Simulation summary

Formula; Symmetry; System; Functional; Remark; Result
SiCl3N(C(CH3)(NCH3))(CH3)* on Ni-terminated δ-Ni2Si(100) (b < a < c setting); -; -; detailed balance with unit sticking on rev-vdW-DF2; "this method missed its lab check on binding energies; a lower, chelated state may have been missed; some starts fell apart, so it may be short-lived"; "base-10 logarithm of the desorption rate constant in s⁻¹ at 200 °C 4.7; base-10 logarithm of the desorption rate constant in s⁻¹ at 300 °C 7.2; base-10 logarithm of the desorption rate constant in s⁻¹ at 400 °C 9.0"
6-cation-layer free-standing (0001) slab of hexagonal wurtzite AlN (P63mc); -; 2×2 slab, positive and negative faces covered with OH⁻ and H⁺, respectively, at 3 per 33 Å² each; HSE06 on r²SCAN+rVV10 geometries; "not checked against measurements; sensitive to the arrangement of H; the k-mesh can miss a band edge"; "electron affinity E_vac − E_C (bulk E_C, surface with positive bound polarization charge) 0.69 eV; electron affinity of the P− face measured from the bulk E_C -0.91 eV"
h-BN; P63/mmc; Re atom occupying a B lattice site (ReB); r²SCAN+rVV10 with HSE06 band edges; -; "ZPL position for electron capture by a center of charge +1 3.24 eV; structural relaxation energy after a defect of charge +1 captures an electron 0.48 eV; average vibrational quantum for electron capture by a centre of charge +1 105 meV; classical NMP barrier (e⁻ capture, initial charge state +1) 3.92 eV; photoluminescence linewidth at 300 K for recombination of a conduction-band electron with the defect in charge state +1 0.54 eV"
amorphous InGaZnO_x (In/Ga/Zn molar ratio 1/1/2); -; "Zn atom (bonded to 4 O; 2.46 Å from the defect) at an O vacancy holding one H (charge +1; as H on metal; the missing O was bonded to 2 In and 2 Zn; nearest metals In at 1.9 Å, Zn at 2.5 Å, In at 2.6 Å, Zn at 3.0 Å and Zn at 3.4 Å)"; HSE06 on r²SCAN geometries; "such values missed their lab check; a learned potential made the glass"; zinc-67 quadrupolar coupling C_Q 27.9 MHz
NH3 on GaN(10-10) with full NH2 coverage of the top Ga atoms and full H coverage of the top N atoms (one per atom); -; molecularly adsorbed at 1.01 per nm²; RPBE-D3//r²SCAN+rVV10; not checked against measurements; E_slab+ads − E_slab − E_ads,free -0.38 eV
bare TiN(100); -; "reaction Mo(PhEt)2 → Mo(PhEt)* + PhEt* (Mo(PhEt)2 = bis(ethylbenzene)molybdenum) at a full inhibitor layer of butanethiol (bound by BuSH → C4H9S* + ½ H2; 5.6 per nm²), less one molecule per cell,, 1.78 nm² cell, gas at 10 Pa"; transition-state theory on r²SCAN+rVV10; "not checked against measurements; from a constrained structure, not a true saddle; its electronic state is in doubt; the inhibitors move aside, over an unknown barrier; the reference layer relaxed to a lower form; with estimated vibrations"; "log10 A (s⁻¹), reaction from the adsorbed state, 250 °C 12.8; log10 of the forward rate constant from the adsorbed state (s⁻¹) at 250 °C -67.6"
gaseous AuCl(N2)⁺; -; doublet, cation of: chloro(dinitrogen)gold; ωB97X-D3(BJ); -; "vibrational zero-point energy 0.233 eV; lowest normal-mode frequency (harmonic) 32 cm^-1; maximum harmonic vibrational wavenumber 2514 cm^-1"
(100) facet of CoSi, Co/Si-terminated, with adsorbed CH3C; -; cell cross-section 1.17 nm^2; r²SCAN+rVV10//rev-vdW-DF2; "not checked against measurements; the surface itself rearranges; the slab's lower magnetic state isn't used"; "adlayer formation energy per adsorbate at 8.5/nm², with gaseous CH4 and H2 as reference states 2.55 eV; adlayer formation energy per adsorbate at 10.2/nm², with gaseous CH4 and H2 as reference states 2.73 eV"
SiH3 on a (2×2)-O overlayer at fcc hollows on Ir(111), θ_O = 1/4 ML; -; molecularly adsorbed at 0.98 per nm²; RPBE; at best metastable, as a reacted form is lower in r2SCAN+rVV10; shortest adsorbate–surface Si–Ir distance 2.44 Å
bare Mo(110); -; ordered monolayer of the thiol C12H26S (R-SH → RS* + ½ H2, R = dodecyl), 3.58 molecules per nm², 1 per cell; optB88-vdW on rev-vdW-DF2 geometries; not checked against measurements; energy change per molecule on reaction of the gas with the uncoated surface (negative if energy is released) -3.78 eV
amorphous InGaZnO_x (In/Ga/Zn molar ratio 1/3/6); -; O atom (bonded to 3 Zn at 1.87 to 1.92 Å), melt-quench model no. 1, without defects; r2SCAN meta-GGA; "such values missed their lab check; a learned potential made the glass; the sign means little, as η is near 1"; "¹⁷O quadrupole coupling C_Q (eQV_zz/h) 2.75 MHz; electric-field-gradient (EFG) asymmetry η 0.99"
Mo in place of one Si atom 3.2 Å below the Si-terminated Mo3Si(110) surface; -; -; rev-vdW-DF2; -; "Δz of Mo from the topmost clean-surface atoms (positive outward) -3.16 Å; deviation of the molybdenum atom from the regular lattice position 0.07 Å; Mo-to-nearest-Mo distance 2.67 Å; Bader charge of the molybdenum atom 0.00 e; maximum host-atom displacement 0.09 Å"